Within GGA-PBEsol, CuAgCdSiS2Te2 (C2) is found to have a lowest optical phonon at the zone centre (negative if imaginary) of 26.07 cm⁻¹.